Formula & Symmetry & Case & Theory & Remark & Result \\
\hline
bixbyite diindium trioxide & - & H_O center, q = +1, no scattering by free electrons or holes & r2SCAN + T-matrix and Boltzmann transport & this method missed its lab check on dopants that give free carriers; the defect's scattering is probably a little low; rough, as an atom is too loosely held to be harmonic & lattice thermal conductivity at 300 K (1e17 defects/cm³) 13.4 W/(m K); lattice thermal conductivity at 300 K (1e18 defects/cm³) 13.4 W/(m K); lattice thermal conductivity at 300 K (1e19 defects/cm³) 12.9 W/(m K); lattice thermal conductivity at 300 K (1e20 defects/cm³) 10.1 W/(m K); lattice thermal conductivity at 300 K (1e21 defects/cm³) 5.41 W/(m K) \\
rutile SnO2 & P42/mnm & N on O's site, neutral, 1 unpaired electron, 1e20 defects/cm³, averaged over directions & PBEsol (partly with r2SCAN force constants) + T-matrix and Boltzmann transport & the same calculation in r2SCAN missed its lab check; leaves out scattering by the defect's spin or reorientation & lattice thermal conductivity at 300 K (free paths limited by boundaries to 20 nm) 10.6 W/(m K); lattice thermal conductivity at 300 K (free paths limited by boundaries to 100 nm) 19.8 W/(m K); lattice thermal conductivity at 300 K (free paths limited by boundaries to 1000 nm) 30.2 W/(m K) \\
c-boron nitride & - & As_B center, q = +2, no scattering by free electrons or holes & r2SCAN + T-matrix and Boltzmann transport & this method missed its lab check on dopants that give free carriers; the defect's scattering is probably a little low & lattice thermal conductivity at 300 K (1e17 defects/cm³) 810 W/(m K); lattice thermal conductivity at 300 K (1e18 defects/cm³) 780 W/(m K); lattice thermal conductivity at 300 K (1e19 defects/cm³) 638 W/(m K); lattice thermal conductivity at 300 K (1e20 defects/cm³) 339 W/(m K); lattice thermal conductivity at 300 K (1e21 defects/cm³) 107 W/(m K) \\
AlAs (aluminium arsenide) & - & Mg_Al center, defect charge -1, concentration 1e20 cm⁻³, carrier-phonon scattering not included & PBEsol (partly with r2SCAN force constants) + T-matrix and Boltzmann transport & the same calculation in r2SCAN missed its lab check on dopants that give free carriers; the defect's scattering is probably a little low & lattice thermal conductivity at 300 K (free paths limited by boundaries to 20 nm) 6.61 W/(m K); lattice thermal conductivity at 300 K (free paths limited by boundaries to 100 nm) 14.5 W/(m K); lattice thermal conductivity at 300 K (free paths limited by boundaries to 1000 nm) 28.8 W/(m K) \\
AlN (aluminium nitride) & - & Cl_N center, neutral charge state, relaxed off-site Cl, defect density 1e20 cm^-3 & HSE06 (partly with r2SCAN force constants) + T-matrix and Boltzmann transport & the same calculation in r2SCAN missed its lab check; the change in the bonds probably reaches beyond the atoms calculated & lattice thermal conductivity at 300 K (perpendicular to c) 86.6 W/(m K); lattice thermal conductivity at 300 K (along c) 99.3 W/(m K) \\
GaAs (gallium monoarsenide) & - & Pb_Ga center, defect charge +1, concentration 1e20 cm⁻³, carrier-phonon scattering not included & HSE06 (partly with r2SCAN force constants) + T-matrix and Boltzmann transport & the same calculation in r2SCAN missed its lab check on dopants that give free carriers; the defect's scattering is probably a little low; from a small supercell, whose images affect the defect strongly & lattice thermal conductivity at 300 K (with only the defect's force-constant change) 40.3 W/(m K) \\
α-Al2O3 & R-3c & interstitial Mg, charge +2, no free-carrier scattering, 1e20 defects/cm³, averaged over directions & PBEsol (partly with r2SCAN force constants) + T-matrix and Boltzmann transport & the same calculation in r2SCAN missed its lab check on dopants that give free carriers; the defect's scattering is probably a little low & lattice thermal conductivity at 300 K (free paths limited by boundaries to 20 nm) 10.4 W/(m K); lattice thermal conductivity at 300 K (free paths limited by boundaries to 100 nm) 16.8 W/(m K); lattice thermal conductivity at 300 K (free paths limited by boundaries to 1000 nm) 25.0 W/(m K) \\
zinc-blende Ge0.5Si0.5 & - & O_i center, ordered model, charge q = 0, n_def = 1×10²⁰ cm⁻³ & HSE06 (partly with r2SCAN force constants) + T-matrix and Boltzmann transport & the same calculation in r2SCAN missed its lab check; from a small supercell, whose images affect the defect strongly; the real, disordered material conducts heat much less well; rough, as an atom is too loosely held to be harmonic & lattice thermal conductivity at 300 K (free paths limited by boundaries to 20 nm) 8.63 W/(m K); lattice thermal conductivity at 300 K (free paths limited by boundaries to 100 nm) 19.1 W/(m K); lattice thermal conductivity at 300 K (free paths limited by boundaries to 1000 nm) 37.1 W/(m K) \\
β-trisilicon tetranitride & - & B_Si center, charge state -1, free-carrier scattering neglected, defect concentration 1 × 10²⁰ cm⁻³, directionally averaged & HSE06 (partly with r2SCAN force constants) + T-matrix and Boltzmann transport & the same calculation in r2SCAN missed its lab check on dopants that give free carriers; the defect's scattering is probably a little low; this method makes the pure crystal's conductivity far too high & lattice thermal conductivity at 300 K (free paths limited by boundaries to 20 nm) 22.5 W/(m K); lattice thermal conductivity at 300 K (free paths limited by boundaries to 100 nm) 55.0 W/(m K); lattice thermal conductivity at 300 K (free paths limited by boundaries to 1000 nm) 115 W/(m K) \\
m-hafnium(IV) oxide & - & Si_Hf center, charge state -2, free-carrier scattering neglected, defect concentration 1×10²⁰ cm⁻³, lattice parameters a < b < c & r2SCAN + T-matrix and Boltzmann transport & this method missed its lab check on dopants that give free carriers; the defect's scattering is probably a little low; the host's anharmonic force constants fit less well than usual & lattice thermal conductivity at 300 K (along a) 10.8 W/(m K); lattice thermal conductivity at 300 K (along b) 11.9 W/(m K); lattice thermal conductivity at 300 K (perpendicular to a and b) 9.17 W/(m K) \\
C (carbon) & Fd-3m & Mg_i center, q = +2, no scattering by free electrons or holes & HSE06 (partly with r2SCAN force constants) + T-matrix and Boltzmann transport & the same calculation in r2SCAN missed its lab check on dopants that give free carriers; from a small supercell, whose images affect the defect strongly & lattice thermal conductivity at 300 K (1e17 defects/cm³) 2590 W/(m K); lattice thermal conductivity at 300 K (1e18 defects/cm³) 2410 W/(m K); lattice thermal conductivity at 300 K (1e19 defects/cm³) 1580 W/(m K); lattice thermal conductivity at 300 K (1e20 defects/cm³) 674 W/(m K); lattice thermal conductivity at 300 K (1e21 defects/cm³) 260 W/(m K) \\
cubic boron monoarsenide & F-43m & Sb_As center, 1 × 10²⁰ neutral defects per cubic centimeter & r2SCAN + T-matrix and Boltzmann transport & this method missed its lab check & lattice thermal conductivity at 300 K (free paths limited by boundaries to 20 nm) 20.8 W/(m K); lattice thermal conductivity at 300 K (free paths limited by boundaries to 100 nm) 63.5 W/(m K); lattice thermal conductivity at 300 K (free paths limited by boundaries to 1000 nm) 142 W/(m K) \\
InP (indium monophosphide) & - & Zr_In center, defect charge +1, concentration 1e20 cm⁻³, carrier-phonon scattering not included & PBEsol (partly with r2SCAN force constants) + T-matrix and Boltzmann transport & the same calculation in r2SCAN missed its lab check on dopants that give free carriers; the defect's scattering is probably a little low & lattice thermal conductivity at 300 K (free paths limited by boundaries to 20 nm) 3.67 W/(m K); lattice thermal conductivity at 300 K (free paths limited by boundaries to 100 nm) 7.77 W/(m K); lattice thermal conductivity at 300 K (free paths limited by boundaries to 1000 nm) 14.4 W/(m K) \\
rutile germanium(IV) oxide & - & N_O center, uncharged, 1 unpaired spin per defect, 1×10^20 defects per cm³, mean over directions & r2SCAN + T-matrix and Boltzmann transport & this method missed its lab check; leaves out scattering by the defect's spin or reorientation & lattice thermal conductivity at 300 K (free paths limited by boundaries to 20 nm) 15.0 W/(m K); lattice thermal conductivity at 300 K (free paths limited by boundaries to 100 nm) 27.6 W/(m K); lattice thermal conductivity at 300 K (free paths limited by boundaries to 1000 nm) 42.6 W/(m K) \\
3C-carborundum & - & H_C center, q = +1, H displaced from the lattice site on relaxation, similar to a vacancy–interstitial complex, without phonon–carrier scattering & r2SCAN + T-matrix and Boltzmann transport & this method missed its lab check on dopants that give free carriers; the defect's scattering is probably a little low; may not be converged in the phonon mesh & lattice thermal conductivity at 300 K (1e17 defects/cm³) 502 W/(m K); lattice thermal conductivity at 300 K (1e18 defects/cm³) 482 W/(m K); lattice thermal conductivity at 300 K (1e19 defects/cm³) 373 W/(m K); lattice thermal conductivity at 300 K (1e20 defects/cm³) 186 W/(m K) \\
diamond cubic Si & Fd-3m & V on Si's site, charge -1, 2 unpaired electrons, no free-carrier scattering & r2SCAN + T-matrix and Boltzmann transport & this method missed its lab check on dopants that give free carriers; leaves out scattering by the defect's spin or reorientation & lattice thermal conductivity at 300 K (1e17 defects/cm³) 164 W/(m K); lattice thermal conductivity at 300 K (1e18 defects/cm³) 161 W/(m K); lattice thermal conductivity at 300 K (1e19 defects/cm³) 139 W/(m K); lattice thermal conductivity at 300 K (1e20 defects/cm³) 85.2 W/(m K); lattice thermal conductivity at 300 K (1e21 defects/cm³) 33.6 W/(m K) \\
GaP (gallium monophosphide) & - & Na_Ga center, defect charge -2, concentration 1e20 cm⁻³, carrier-phonon scattering not included & r2SCAN + T-matrix and Boltzmann transport & this method missed its lab check on dopants that give free carriers; the defect's scattering is probably a little low & lattice thermal conductivity at 300 K (with only the defect's force-constant change) 33.1 W/(m K) \\
ZnInGaO4 & R3m & Ta on Ga's site, ordered model, charge +2, no free-carrier scattering, 1e20 defects/cm³, averaged over directions & r2SCAN + T-matrix and Boltzmann transport & this method missed its lab check on dopants that give free carriers; the defect's scattering is probably a little low; the real, disordered material conducts heat much less well & lattice thermal conductivity at 300 K (with only the defect's force-constant change) 22.4 W/(m K) \\
ZnO (zinc monoxide) & - & H_i center, charge state +1, free-carrier scattering neglected, directionally averaged & HSE06 (partly with r2SCAN force constants) + T-matrix and Boltzmann transport & the same calculation in r2SCAN missed its lab check on dopants that give free carriers; the defect's scattering is probably a little low; rough, as an atom is too loosely held to be harmonic & lattice thermal conductivity at 300 K (1e17 defects/cm³) 54.0 W/(m K); lattice thermal conductivity at 300 K (1e18 defects/cm³) 53.1 W/(m K); lattice thermal conductivity at 300 K (1e19 defects/cm³) 47.5 W/(m K); lattice thermal conductivity at 300 K (1e20 defects/cm³) 31.5 W/(m K); lattice thermal conductivity at 300 K (1e21 defects/cm³) 13.5 W/(m K) \\
zinc-blende InAs & F-43m & Be on In's site, charge -1, no free-carrier scattering, 1e20 defects/cm³ & PBEsol (partly with r2SCAN force constants) + T-matrix and Boltzmann transport & the same calculation in r2SCAN missed its lab check on dopants that give free carriers; the defect's scattering is probably a little low; the host's gap nearly or wholly closes in this functional & lattice thermal conductivity at 300 K (free paths limited by boundaries to 20 nm) 2.57 W/(m K); lattice thermal conductivity at 300 K (free paths limited by boundaries to 100 nm) 5.05 W/(m K); lattice thermal conductivity at 300 K (free paths limited by boundaries to 1000 nm) 9.56 W/(m K) \\
MgO (magnesium monoxide) & - & C_Mg center, -2 charge state with 2 unpaired spins, carbon displaced to an interstitial-like position next to its vacated site, excluding scattering by free carriers & HSE06 (partly with r2SCAN force constants) + T-matrix and Boltzmann transport & the same calculation in r2SCAN missed its lab check on dopants that give free carriers; the defect's scattering is probably a little low; leaves out scattering by the defect's spin or reorientation & lattice thermal conductivity at 300 K (1e17 defects/cm³) 54.8 W/(m K); lattice thermal conductivity at 300 K (1e18 defects/cm³) 54.4 W/(m K); lattice thermal conductivity at 300 K (1e19 defects/cm³) 50.6 W/(m K); lattice thermal conductivity at 300 K (1e20 defects/cm³) 32.9 W/(m K); lattice thermal conductivity at 300 K (1e21 defects/cm³) 12.0 W/(m K) \\
GaSb (gallium(III) antimonide) & - & Te_Sb center, defect charge +1, concentration 1e20 cm⁻³, carrier-phonon scattering not included & PBEsol (partly with r2SCAN force constants) + T-matrix and Boltzmann transport & the same calculation in r2SCAN missed its lab check on dopants that give free carriers; the defect's scattering is probably a little low; the host's gap nearly or wholly closes in this functional & lattice thermal conductivity at 300 K (with only the defect's force-constant change) 26.6 W/(m K) \\
wurtzite BeO & P63mc & Zn on Be's site, charge -2, no free-carrier scattering, 1e20 defects/cm³, averaged over directions & r2SCAN + T-matrix and Boltzmann transport & this method missed its lab check on dopants that give free carriers; the defect's scattering is probably a little low & lattice thermal conductivity at 300 K (free paths limited by boundaries to 20 nm) 34.5 W/(m K); lattice thermal conductivity at 300 K (free paths limited by boundaries to 100 nm) 60.0 W/(m K); lattice thermal conductivity at 300 K (free paths limited by boundaries to 1000 nm) 82.8 W/(m K) \\
wurtzite GaN & P63mc & interstitial Zn, charge +2, no free-carrier scattering, 1e20 defects/cm³, averaged over directions & r2SCAN + T-matrix and Boltzmann transport & this method missed its lab check on dopants that give free carriers; the defect's scattering is probably a little low & lattice thermal conductivity at 300 K (free paths limited by boundaries to 20 nm) 14.2 W/(m K); lattice thermal conductivity at 300 K (free paths limited by boundaries to 100 nm) 28.0 W/(m K); lattice thermal conductivity at 300 K (free paths limited by boundaries to 1000 nm) 51.4 W/(m K) \\
c-boron monophosphide & - & Sn_P center, defect charge -1, concentration 1e20 cm⁻³, carrier-phonon scattering not included & PBEsol (partly with r2SCAN force constants) + T-matrix and Boltzmann transport & the same calculation in r2SCAN missed its lab check on dopants that give free carriers & lattice thermal conductivity at 300 K (free paths limited by boundaries to 20 nm) 26.6 W/(m K); lattice thermal conductivity at 300 K (free paths limited by boundaries to 100 nm) 58.0 W/(m K); lattice thermal conductivity at 300 K (free paths limited by boundaries to 1000 nm) 91.6 W/(m K) \\
alpha-gallium sesquioxide & - & N_O center, charge state -1, free-carrier scattering neglected, directionally averaged & PBEsol (partly with r2SCAN force constants) + T-matrix and Boltzmann transport & the same calculation in r2SCAN missed its lab check on dopants that give free carriers; the defect's scattering is probably a little low & lattice thermal conductivity at 300 K (1e17 defects/cm³) 15.3 W/(m K); lattice thermal conductivity at 300 K (1e18 defects/cm³) 15.2 W/(m K); lattice thermal conductivity at 300 K (1e19 defects/cm³) 15.2 W/(m K); lattice thermal conductivity at 300 K (1e20 defects/cm³) 14.9 W/(m K); lattice thermal conductivity at 300 K (1e21 defects/cm³) 12.9 W/(m K) \\